DFT results

HSE06 gives Ga incorporated on the Ti sublattice (Ga_Ti) in anatase TiO2 (remark: this charge state isn't settled) a shortest Ga–O separation, defect charge +3 of 1.83 Å, a distance of the Ga atom from the lattice site, charge +3 of 0.28 Å, a shortest Ga–O separation, defect charge +2 of 1.81 Å, a distance of the Ga atom from the lattice site, charge +2 of 0.56 Å, a shortest Ga–O separation, defect charge -1 of 1.96 Å and a distance of the Ga atom from the lattice site, charge -1 of 0.00 Å.
HSE06 predicts that Ga incorporated on the Sn sublattice (Ga_Sn) in rutile SnO2 [P4_2/mnm, No. 136] has a shortest Ga–O separation, defect charge +1 of 1.86 Å, a distance of the Ga atom from the lattice site, charge +1 of 0.34 Å, a shortest Ga–O separation, defect charge 0 of 1.91 Å, a distance of the Ga atom from the lattice site, charge 0 of 0.18 Å, a shortest Ga–O separation, defect charge -1 of 2.02 Å and a distance of the Ga atom from the lattice site, charge -1 of 0.00 Å.
DD-RSH-CAM gives Ga incorporated on the Ti sublattice (Ga_Ti) in cubic TiSrO3 (remark: this charge state isn't settled) a shortest Ga–O separation, defect charge +1 of 1.84 Å, a distance of the Ga atom from the lattice site, charge +1 of 0.30 Å, a shortest Ga–O separation, defect charge -1 of 1.99 Å and a distance of the Ga atom from the lattice site, charge -1 of 0.00 Å.